CoCN2 in P63/mmc / vdW-DF2 / lowest zone-center optical phonon frequency (negative if imaginary) 74.86 cm-1